[r2SCAN+rVV10//rev-vdW-DF2] CH2C(C)CCCH* → CH2C(C)C* + CHC* on Ru(10-15) (remark: not checked against measurements): ΔE of reaction with adsorbates at infinite separation = -0.75 eV
[RPBE//rev-vdW-DF2] the reaction CH2C(C)O* + O* → CHC(C)O* + OH* on Mo(110) (remark: not checked against measurements): ΔE of reaction with adsorbates at infinite separation = 1.32 eV